Calculated properties

DFT-PBEsol predicts that the (110) surface plane of cubic Rh-Co-Al compound Rh$_{2}$CoAl in Fm-3m (4.2 Å film) has a total magnetic moment per atom of 0.76 μB per atom.